single Rh dopant replacing a host atom 4.6 Å under the Mo(100) surface
functional: rev-vdW-DF2
remark: this method missed its lab check on pure metals
substitution energy (Rh taken from solid Rh, Mo returned to solid Mo): 0.34 eV

α-quartz SiO2(0001) with a geminal silanol density of 9.7 nm⁻², N atom (in C6H20AlN3; bonded to H, 2 C and Al; donating an H bond to O; N-C 1.48 Å, N-Al 1.99 Å) of reacted Al(NMe2)3 (turned into C6H20AlN3 (with H2 from the slab, on O)), coverage 0.70 × 10¹⁴ cm⁻²
functional: HSE06 ΔSCF on r2SCAN+rVV10 geometries
remark: its lab check passed, but had no case like this; other products may be lower
core-level N 1s binding energy (from the vacuum level of the adsorbate-free surface, calibrated to one measured line): 406.60 eV

C diffusion into the Si/Ti-terminated TiSi(210) surface, axes b < c < a, 1.0 C atoms/nm², from its most stable site up to 2.15 Å deep to that 2.15 to 4.3 Å deep
functional: BEEF-vdW + harmonic transition-state theory on rescaled rev-vdW-DF2 geometries and vibrations
remark: not checked against measurements; a host atom moved far off its site
log10 of the rate constant in s⁻¹ (200 °C): -6.8
log10 of the rate constant in s⁻¹ (300 °C): -3.4
log10 of the rate constant in s⁻¹ (400 °C): -1.0

cubic Mg3CdTe4 (space group No. 215), Pt_Mg center, chemically ordered alloy
functional: DD-RSH-CAM
remark: spin-orbit coupling matters here, and is left out; less sure for a partly filled d or f shell
transition level above valence band (+1/0): 0.68 eV
transition level below conduction band (+1/0): 2.67 eV
transition level above valence band (0/-1): 1.80 eV
transition level below conduction band (0/-1): 1.55 eV
transition level above valence band (-1/-2): 2.94 eV
transition level below conduction band (-1/-2): 0.41 eV

rutile TiO2 (space group P42/mnm), Au on Ti's site, net spin 1 μB at charge -2 and 0 μB at charge -3, in a metastable form at charge -2
functional: HSE06
remark: depends on the cell's size; a lower state was found; such values missed their lab check
relaxation energy (charge -2, from the geometry of charge -3): 0.75 eV
Huang Rhys factor (charge -2, from the geometry of charge -3): 17
effective phonon energy (charge -2, along the -2/-3 configuration coordinate): 36 meV
relaxation energy (charge -3, from the geometry of charge -2): 0.69 eV
Huang Rhys factor (charge -3, from the geometry of charge -2): 17
effective phonon energy (charge -3, along the -2/-3 configuration coordinate): 30 meV

amorphous In-Zn oxide (In:Zn = 5:1), O atom (bonded to 3 In and 1 Zn; 3.22 Å from the defect) at an O vacancy holding one H (charge -1; as H on metal; the missing O was bonded to 4 In; nearest metals In at 2.0 Å, In at 2.2 Å, In at 2.3 Å, In at 2.4 Å and Zn at 3.3 Å)
functional: r2SCAN
remark: such values missed their lab check; a learned potential made the glass; it may ionize in a larger cell; metals trap two of the electrons, and in HSE06 such forms are almost never as stable as charge +1
quadrupole coupling C_Q of ¹⁷O: 3.09 MHz
field-gradient asymmetry η: 0.13

porous OSG (SiCOH) with CH3/Si = 2/3 (Si27C18O45H54 cell), reaction Si-O + CH3OH → Si-OCH3 + H-O of one molecule with one Si-O bond, single typical site: bond length 1.62 Å, Si under attack with 3 O and 1 C neighbors, departing O with 2 Si neighbors and a bond angle of 150°
functional: PBE0-D3(BJ) on r2SCAN+rVV10 geometries
remark: not checked against measurements; the glass is a bond-switching model
energy of the molecule beside the bond before it reacts (relative to the free gas and the empty glass): -0.37 eV

Cu on the Ni site at the (011) twin boundary in MnP-type NiSi, 3.01 at/nm² of solute
functional: LAK + Landauer transport
remark: the same calculation in r2SCAN missed its lab check on pure metals' clean boundaries; may not be converged
specific resistance added to the clean boundary's: -0.12 fΩ m²
specific resistance: 1.77 fΩ m²
mean electron reflection probability: 49.7 %
Landauer conductance per area: 0.2814 ×10¹⁵ S/m²

cubic SrTiO3, Co_Sr center
functional: HSE06
distance from the Co atom to its nearest neighbour, O (charge +3): 1.78 Å
displacement of the Co atom from the lattice site (charge +3): 1.18 Å
distance from the Co atom to its nearest neighbour, O (charge +2): 1.79 Å
displacement of the Co atom from the lattice site (charge +2): 1.17 Å
distance from the Co atom to its nearest neighbour, O (charge 0): 2.02 Å
displacement of the Co atom from the lattice site (charge 0): 0.96 Å

alpha-Al2O3 (space group R-3c), C on O's site next to Ge on Al's site, charge 0, spin 1/2, about C1 symmetry, nucleus: C with 1 Ge at 1.83 Å and 3 Al at 1.91 to 2.03 Å, part of the defect and with the most spin
functional: HSE06
principal ¹³C hyperfine value (smallest in size): -21.5 MHz
principal ¹³C hyperfine value (middle in size): -22.2 MHz
principal ¹³C hyperfine value (largest in size): 179 MHz
core-polarization part of the isotropic ¹³C hyperfine coupling: -75.1 MHz

monoclinic HfO2 (space group P21/c), Ca on Hf's site next to interstitial H, charge 0, spin 1/2, about C1 symmetry
functional: PBEsol on HSE06 geometries
remark: this charge is never the stable one
net spin on all the Ca atoms: 0.01 electrons
net spin on all the H atoms: 0.00 electrons
net spin on all the Hf atoms: -0.03 electrons
net spin on all the O atoms: 1.02 electrons

tin-doped ZrO2 in the polar Pca2_1 phase, Sn on 6.25% of cation sites, Zr30Sn2O64 SQS (one configuration), (111) film strained biaxially by +2%, collective polarization reversal, o-t-o path
functional: r2SCAN+rVV10
volume per cation site (at the transition state): 34.52 Å³
calculated band gap (at the transition state): 4.33 eV